{"formula": "W₃TiSe₄Te₄", "sg": "No. 25", "xc": "optB88-vdW", "DOS within ~0.4 eV of EF [states/eV per atom]": 0.325}
{"formula": "MoNbTi2O8", "sg": "C2/m", "case": "at 8 GPa", "xc": "PBEsol", "net magnetic moment μ [μB/atom]": 0.1}